Simulation summary

Q: What does DFT-r2SCAN give for F at the Σ3 symmetric tilt boundary with (111) boundary plane and [1-10] tilt axis in fcc Al (most stable interstitial site, solute coverage of 1 atom per 0.83 nm²) (remark: this method missed its lab check)?
A: The segregation energy from its most stable form, off the lattice sites beside an empty Al site, in bulk Al (negative if bound) is 0.30 eV.